DFT results

When Sc6MgZn5 (Immm, orthorhombic) is calculated with r2SCAN meta-GGA, the mean Bader charge on scandium atoms is 1.38 e, the mean Bader charge on magnesium atoms is 1.00 e and the mean Bader charge on zinc atoms is -1.86 e.